DFT results

SnZn<sub>15</sub>Si<sub>16</sub>As<sub>16</sub>P<sub>16</sub> (C2) / r²SCANh / E<sub>f</sub> -0.31 eV per atom
V<sub>2</sub>Al<sub>2</sub>O<sub>7</sub> (C2/c) / r²SCAN+U / E<sub>f</sub> -2.81 eV per atom